IrRh3Si4Y2 [No. 115]; r2SCAN meta-GGA; CIE 1976 lightness 75; CIELAB a* -2; CIELAB yellow-blue coordinate b* 3; C*ab 4
MoTa3 [No. 71]; r2SCAN meta-GGA; CIE 1976 lightness 77; CIELAB a* 2; CIELAB yellow-blue coordinate b* 0.00; C*ab 2
Ca2GaSi3 [No. 44]; r2SCAN meta-GGA; CIE 1976 lightness 70; CIELAB a* 5; CIELAB yellow-blue coordinate b* 0.00; C*ab 5
Ag2InLa2 [No. 127]; r2SCAN meta-GGA; CIE 1976 lightness 77; CIELAB a* 3; CIELAB yellow-blue coordinate b* 4; C*ab 5
Au2HfZn8 [No. 71]; r2SCAN meta-GGA; CIE 1976 lightness 83; CIELAB a* -1; CIELAB yellow-blue coordinate b* 0.00; C*ab 1
GaZn11Zr [No. 12]; r2SCAN meta-GGA; CIE 1976 lightness 84; CIELAB a* -2; CIELAB yellow-blue coordinate b* -3; C*ab 4
Ni2Pt2SiSn [No. 99]; r2SCAN meta-GGA; CIE 1976 lightness 77; CIELAB a* 2; CIELAB yellow-blue coordinate b* 6; C*ab 6
EuTe [No. 221]; r2SCAN+rVV10; CIE 1976 lightness 61; CIELAB a* -5; CIELAB yellow-blue coordinate b* 3; C*ab 6
Mg3Pd2Sr [No. 191]; r2SCAN meta-GGA; CIE 1976 lightness 88; CIELAB a* -4; CIELAB yellow-blue coordinate b* 22; C*ab 22
Ga2IrNi [No. 123]; r2SCAN meta-GGA; CIE 1976 lightness 73; CIELAB a* 1; CIELAB yellow-blue coordinate b* 6; C*ab 6
PdRhV2 [No. 123]; r2SCAN meta-GGA; CIE 1976 lightness 83; CIELAB a* 3; CIELAB yellow-blue coordinate b* 1; C*ab 4
Au9CuMg2 [No. 123]; r2SCAN meta-GGA; CIE 1976 lightness 82; CIELAB a* 17; CIELAB yellow-blue coordinate b* 10; C*ab 19
Ge2PSc6Se3 [No. 12]; r2SCAN meta-GGA; CIE 1976 lightness 69; CIELAB a* 3; CIELAB yellow-blue coordinate b* 5; C*ab 6
Au6Ca2Mg [No. 164]; r2SCAN meta-GGA; CIE 1976 lightness 88; CIELAB a* -3; CIELAB yellow-blue coordinate b* 10; C*ab 10
FeHfTi [No. 74]; r2SCAN meta-GGA; CIE 1976 lightness 81; CIELAB a* -2; CIELAB yellow-blue coordinate b* 4; C*ab 4
O6PtRa2Sc [No. 225]; r2SCAN meta-GGA; CIE 1976 lightness 44; CIELAB a* -2; CIELAB yellow-blue coordinate b* -5; C*ab 6